DFT results

baddeleyite-type hafnia, Hf-site Nb complexed with Hf-site Sn (Nb_{Hf}–Sn_{Hf}), lowest-energy configuration for each charge state / DFT (r2SCAN) (remark: not checked against measurements) / relaxation volume (charge +1, Fermi level at the valence band top): -2.7 Å³ / relaxation volume (charge +1, Fermi level at the conduction band bottom): -1.8 Å³ / slope of the formation energy with tensile biaxial strain in the (001) plane (charge +1, Fermi level at the valence band top): 124 meV/% / slope of the formation energy with tensile strain under uniaxial stress along [100] (charge +1, Fermi level at the valence band top): 58 meV/%